DFT results

Compound; Method; Work of separation per unit area [J/m²]; Shortest film–substrate distance [Å]; Interfacial dipole shift [eV]
tetragonal CuInS2(110)/cubic GaSb(110) interface; r2SCAN+rVV10; 0.615; 2.45; 0.524